Calculated properties

Formula & Symmetry & Case & Method & Remark & Result \\
\hline
HfZrO4 & Pc & Au on Hf's site, net spin 0 μB at charge +1 and 1 μB at charge 0 & r2SCAN meta-GGA & such energies were too low in their lab check & vertical transition energy for radiative electron capture, initial charge state +1 2.36 eV \\
ferroelectric orthorhombic HfO$_{2}$ & - & C replacing O, 3-fold Hf-coordinated O site, mean distance 2.10 Å, total magnetic moment 1 μB for q = +1 and 0 μB for q = 0, metastable configuration for q = +1 & DD-r²SCAN & such values missed their lab check & vertical transition energy for radiative electron capture, initial charge state +1 2.22 eV; E$_{opt}$ (vertical), electron photoionization to the conduction band from charge 0 4.57 eV; vertical emission energy for radiative hole capture at charge state 0 2.30 eV; vertical hole photoionization energy of the defect in charge state +1 4.65 eV \\